DFT results

## Zn$_2$HgMgS$_4$ [P3m1], (11-20) facet, 5.9 Å thick
GGA-PBEsol results
electron affinity (EA): 3.90 eV

## LiCuBr2 [P-4m2], sheet, 4 layers
HSE results
E$_{vac}$ − E$_{VBM}$: 6.68 eV

## Cs2AgSbI6 [P4/mmm]
PET-MAD-S 1.6 (machine-learned potential) results
enthalpy of formation: -1.08 eV per atom

## MoWO$_6$ [Pmc2$_1$], nanosheet, 1L
LAK results
theoretical direct band gap: 2.561 eV

## B$_4$N$_3$P [Cm], (010) facet, 5.2 Å thick
GGA-PBEsol results
surface energy per unit area: 1.01 J/m^2

## zinc-blende SiGe [F-43m]
GFN1-xTB (tight binding) results
bulk modulus B$_0$: 76 GPa

## magnesium tetrahydroaluminate [P-3m1], nanosheet, 1L
SevenNet-0+D3(BJ) (machine-learned potential) results
cleaving energy: 0.37 J/m^2

## BeGeAs$_2$ [P3m1], (11-20) facet, 7.6 Å thick
GGA-PBE results
E$_{vac}$ − E$_{VBM}$: 5.20 eV